DFT results

Crystal  System  Functional  Remark  Result
bare RuAl(110)  surface Ru atom (bonded to 6 Al and 4 Ru, and to O of the adsorbate; level with the adsorbate-free surface's top heavy atom) beside intact adsorbed phenol, coverage 1.00 per nm²  RPBE ΔSCF on r2SCAN+rVV10 geometries  its lab check passed, but had no case like this; its calibration, in a metal, may not carry over  core-level Ru 3d5/2 binding energy (from the Fermi level, calibrated to one measured line) 278.63 eV
Ru(0001), with a full layer of H in fcc hollows  surface Ru atom (bonded to 4 H and 9 Ru, and to Si of the adsorbate; 0.3 Å above the adsorbate-free surface's top heavy atom; one of 2 alike) beside intact adsorbed SiH3(NEt2), coverage 0.99 per nm²  r2SCAN ΔSCF on r2SCAN+rVV10 geometries  its lab check passed, but had no case like this  core-level Ru 3d5/2 binding energy (from the Fermi level, calibrated to one measured line) 279.98 eV; core-level Ru 3d5/2 binding-energy shift (relative to the substrate's own line) -0.01 eV; initial-state part of the Ru 3d5/2 shift (relative to the substrate's own line) -0.14 eV; final-state (screening) part of the Ru 3d5/2 shift (relative to the substrate's own line) 0.13 eV